DFT results

MACE-MPA-0 (machine-learned potential) run on cubic Ag2O in Pn-3m finished: bulk modulus = 61 GPa